Within HSE06, AlSe (space group Fm-3m) is found to have a computed band gap Eg of 0.00 eV.
Within HSE06, NaScSe2 (space group P-3m1) is found to have a computed band gap Eg of 2.23 eV.
ordered Si0.5Ge0.5O2 (space group Cc) (under biaxial strain of +1.6% in the (001) plane) was studied in PBEsol, where its computed band gap Eg equals 4.56 eV.
MoPdNi2Ge2 (space group P4mm) (-0.5% [001] uniaxial strain) was studied in rev-vdW-DF2, where its computed band gap Eg equals 0.00 eV.